DFT-r2SCAN predicts that Ag2RhCa8 (C2/m) (remark: metallic, and in good metals electrons carry most of the heat) has a bulk over shear modulus of 2.50, a longitudinal sound speed of 3.50 km/s, a transverse sound speed of 1.79 km/s, a mean sound speed of 2.00 km/s, a Debye temperature of 184 K and a minimum lattice thermal conductivity of 0.38 W/(m K).
DFT-r2SCAN predicts that Mg2ZnIn3 (Cm) (remark: metallic, and in good metals electrons carry most of the heat) has a bulk over shear modulus of 3.95, a longitudinal sound speed of 3.25 km/s, a transverse sound speed of 1.41 km/s, a mean sound speed of 1.60 km/s, a Debye temperature of 169 K and a minimum lattice thermal conductivity of 0.43 W/(m K).
DFT-r2SCAN predicts that Zr2TaC3 (Pnma) (remark: metallic, and in good metals electrons carry most of the heat) has a bulk over shear modulus of 1.32, a longitudinal sound speed of 7.71 km/s, a transverse sound speed of 4.73 km/s, a mean sound speed of 5.22 km/s, a Debye temperature of 673 K and a minimum lattice thermal conductivity of 1.8 W/(m K).
DFT-r2SCAN predicts that PtRh2Ti (P4/mmm) (remark: metallic, and in good metals electrons carry most of the heat) has a bulk over shear modulus of 1.72, a longitudinal sound speed of 5.93 km/s, a transverse sound speed of 3.40 km/s, a mean sound speed of 3.77 km/s, a Debye temperature of 463 K and a minimum lattice thermal conductivity of 1.2 W/(m K).
DFT-r2SCAN gives Cu2CoSc3 (P4/mmm) (remark: metallic, and in good metals electrons carry most of the heat) a bulk over shear modulus of 1.91, a longitudinal sound speed of 5.52 km/s, a transverse sound speed of 3.07 km/s, a mean sound speed of 3.42 km/s, a Debye temperature of 399 K and a minimum lattice thermal conductivity of 1.0 W/(m K).
r2SCAN+rVV10 predicts that Ba3NSe (C2/c) has a bulk over shear modulus of 2.21, a longitudinal sound speed of 2.86 km/s, a transverse sound speed of 1.52 km/s, a mean sound speed of 1.70 km/s, a Debye temperature of 154 K and a minimum lattice thermal conductivity of 0.30 W/(m K).
r2SCAN+rVV10 gives CHF2KO4S2 (P2_1/c) a bulk over shear modulus of 2.05, a longitudinal sound speed of 3.89 km/s, a transverse sound speed of 2.11 km/s, a mean sound speed of 2.36 km/s, a Debye temperature of 295 K and a minimum lattice thermal conductivity of 0.80 W/(m K).
DFT-r2SCAN predicts that HfRhPdZn (I-4m2) (remark: metallic, and in good metals electrons carry most of the heat) has a bulk over shear modulus of 2.64, a longitudinal sound speed of 4.76 km/s, a transverse sound speed of 2.39 km/s, a mean sound speed of 2.68 km/s, a Debye temperature of 320 K and a minimum lattice thermal conductivity of 0.86 W/(m K).